DFT results

- PdAu7 (Fm-3m): r²SCAN+rVV10 magnetic moment 0.00 μB per atom
- B2 In1 O6 Y1 (R-3): r²SCAN magnetic moment 0.00 μB per atom